First-principles data

4H-carborundum (P6_3mc, hexagonal), vanadium at the silicon position next to magnesium at the silicon position, 4H polytype, charge -2, spin 1/2, on the quasi-cubic site of Si and the quasi-cubic site of Si, about C1 symmetry, nucleus: Si with 4 C at 1.86 to 1.89 Å, 3.07 Å from the atom with the most spin, mean of 2 alike | PBEsol on HSE06 geometries (remark: the isotropic part lacks core polarization) | ²⁹Si a_iso -46.9 MHz | ²⁹Si anisotropic HFCC A_aniso (A∥ = A_iso + 2A_aniso) -1.63 MHz